{"formula": "ordered SrIn0.5Ga0.5", "sg": "P21/m, no. 11", "xc": "r2SCAN meta-GGA", "plasma energy [eV]": 0.76, "RMS Fermi velocity [×10⁵ m/s]": 2.42, "product of electrical resistivity ρ and carrier mean free path λ [×10⁻¹⁶ Ω m²]": 225, "smallest principal plasma frequency [eV]": 0.44, "largest principal value of ωp [eV]": 0.91, "figure of merit ρλ along the optimal transport axis [×10⁻¹⁶ Ω m²]": 174}
{"formula": "La3N2Se", "sg": "Cmcm, no. 63", "xc": "r2SCAN meta-GGA", "plasma energy [eV]": 1.64, "RMS Fermi velocity [×10⁵ m/s]": 2.59, "product of electrical resistivity ρ and carrier mean free path λ [×10⁻¹⁶ Ω m²]": 52.4, "smallest principal plasma frequency [eV]": 1.54, "largest principal value of ωp [eV]": 1.78, "figure of merit ρλ along the optimal transport axis [×10⁻¹⁶ Ω m²]": 40.3}
{"formula": "Pt3Ni2Co2", "sg": "C2/m, no. 12", "xc": "r2SCAN meta-GGA", "plasma energy [eV]": 5.31, "RMS Fermi velocity [×10⁵ m/s]": 4.13, "product of electrical resistivity ρ and carrier mean free path λ [×10⁻¹⁶ Ω m²]": 9.29, "smallest principal plasma frequency [eV]": 4.71, "largest principal value of ωp [eV]": 6.11, "figure of merit ρλ along the optimal transport axis [×10⁻¹⁶ Ω m²]": 6.87}
{"formula": "Pt2PdRh", "sg": "R-3m, no. 166", "xc": "r2SCAN meta-GGA", "plasma energy [eV]": 6.97, "RMS Fermi velocity [×10⁵ m/s]": 4.89, "product of electrical resistivity ρ and carrier mean free path λ [×10⁻¹⁶ Ω m²]": 5.79, "smallest principal plasma frequency [eV]": 5.75, "largest principal value of ωp [eV]": 7.51, "figure of merit ρλ along the optimal transport axis [×10⁻¹⁶ Ω m²]": 4.94}
{"formula": "CaGaAs", "sg": "Pnma", "xc": "r2SCAN meta-GGA", "plasma energy [eV]": 1.01, "RMS Fermi velocity [×10⁵ m/s]": 3.67, "product of electrical resistivity ρ and carrier mean free path λ [×10⁻¹⁶ Ω m²]": 196, "smallest principal plasma frequency [eV]": 0.81, "largest principal value of ωp [eV]": 1.30, "figure of merit ρλ along the optimal transport axis [×10⁻¹⁶ Ω m²]": 130}
{"formula": "IrFe3P8", "sg": "P2/m, no. 10", "xc": "r2SCAN meta-GGA", "plasma energy [eV]": 1.69, "RMS Fermi velocity [×10⁵ m/s]": 3.18, "product of electrical resistivity ρ and carrier mean free path λ [×10⁻¹⁶ Ω m²]": 59.3, "smallest principal plasma frequency [eV]": 0.97, "largest principal value of ωp [eV]": 2.18, "figure of merit ρλ along the optimal transport axis [×10⁻¹⁶ Ω m²]": 37.3}
{"formula": "BaCaLa2Co", "sg": "P4/mmm", "xc": "r2SCAN meta-GGA", "plasma energy [eV]": 2.00, "RMS Fermi velocity [×10⁵ m/s]": 2.45, "product of electrical resistivity ρ and carrier mean free path λ [×10⁻¹⁶ Ω m²]": 32.5, "smallest principal plasma frequency [eV]": 1.87, "largest principal value of ωp [eV]": 2.23, "figure of merit ρλ along the optimal transport axis [×10⁻¹⁶ Ω m²]": 27.1}
{"formula": "Sn2Se2S", "sg": "Cmc21, no. 36", "xc": "r2SCAN+rVV10", "plasma energy [eV]": 3.97, "RMS Fermi velocity [×10⁵ m/s]": 5.81, "product of electrical resistivity ρ and carrier mean free path λ [×10⁻¹⁶ Ω m²]": 19.8, "smallest principal plasma frequency [eV]": 2.67, "largest principal value of ωp [eV]": 5.70, "figure of merit ρλ along the optimal transport axis [×10⁻¹⁶ Ω m²]": 10.7}
{"formula": "Y8Mg2In", "sg": "C2/m", "xc": "r2SCAN meta-GGA", "plasma energy [eV]": 1.86, "RMS Fermi velocity [×10⁵ m/s]": 2.16, "product of electrical resistivity ρ and carrier mean free path λ [×10⁻¹⁶ Ω m²]": 32.7, "smallest principal plasma frequency [eV]": 1.45, "largest principal value of ωp [eV]": 2.10, "figure of merit ρλ along the optimal transport axis [×10⁻¹⁶ Ω m²]": 25.6}
{"formula": "Ni3CrP4O16", "sg": "Pm, no. 6", "xc": "r2SCAN+U", "plasma energy [eV]": 0.37, "RMS Fermi velocity [×10⁵ m/s]": 0.92, "product of electrical resistivity ρ and carrier mean free path λ [×10⁻¹⁶ Ω m²]": 376, "smallest principal plasma frequency [eV]": 0.21, "largest principal value of ωp [eV]": 0.50, "figure of merit ρλ along the optimal transport axis [×10⁻¹⁶ Ω m²]": 224}
{"formula": "Ni7Hf2", "sg": "C2/m, no. 12", "xc": "r2SCAN meta-GGA", "plasma energy [eV]": 3.36, "RMS Fermi velocity [×10⁵ m/s]": 2.63, "product of electrical resistivity ρ and carrier mean free path λ [×10⁻¹⁶ Ω m²]": 12.6, "smallest principal plasma frequency [eV]": 3.30, "largest principal value of ωp [eV]": 3.48, "figure of merit ρλ along the optimal transport axis [×10⁻¹⁶ Ω m²]": 11.7}
{"formula": "BaCoSi2", "sg": "Pmmn", "xc": "r2SCAN meta-GGA", "plasma energy [eV]": 3.57, "RMS Fermi velocity [×10⁵ m/s]": 4.14, "product of electrical resistivity ρ and carrier mean free path λ [×10⁻¹⁶ Ω m²]": 17.9, "smallest principal plasma frequency [eV]": 1.11, "largest principal value of ωp [eV]": 4.88, "figure of merit ρλ along the optimal transport axis [×10⁻¹⁶ Ω m²]": 10.5}
{"formula": "GaPd4Mn2Sb", "sg": "R-3m, no. 166", "xc": "r2SCAN meta-GGA", "plasma energy [eV]": 4.77, "RMS Fermi velocity [×10⁵ m/s]": 5.92, "product of electrical resistivity ρ and carrier mean free path λ [×10⁻¹⁶ Ω m²]": 14.0, "smallest principal plasma frequency [eV]": 3.73, "largest principal value of ωp [eV]": 5.21, "figure of merit ρλ along the optimal transport axis [×10⁻¹⁶ Ω m²]": 12.2}
{"formula": "HfNbSi", "sg": "I4/mmm", "xc": "r2SCAN meta-GGA", "plasma energy [eV]": 4.52, "RMS Fermi velocity [×10⁵ m/s]": 5.43, "product of electrical resistivity ρ and carrier mean free path λ [×10⁻¹⁶ Ω m²]": 14.5, "smallest principal plasma frequency [eV]": 3.80, "largest principal value of ωp [eV]": 4.84, "figure of merit ρλ along the optimal transport axis [×10⁻¹⁶ Ω m²]": 13.2}
{"formula": "CaYCu2", "sg": "Fm-3m", "xc": "r2SCAN meta-GGA", "plasma energy [eV]": 5.55, "RMS Fermi velocity [×10⁵ m/s]": 5.71, "product of electrical resistivity ρ and carrier mean free path λ [×10⁻¹⁶ Ω m²]": 9.65}
{"formula": "Mn6Cr5V", "sg": "Cmmm, no. 65", "xc": "r2SCAN meta-GGA", "plasma energy [eV]": 4.61, "RMS Fermi velocity [×10⁵ m/s]": 4.71, "product of electrical resistivity ρ and carrier mean free path λ [×10⁻¹⁶ Ω m²]": 11.9, "smallest principal plasma frequency [eV]": 4.49, "largest principal value of ωp [eV]": 4.80, "figure of merit ρλ along the optimal transport axis [×10⁻¹⁶ Ω m²]": 10.6}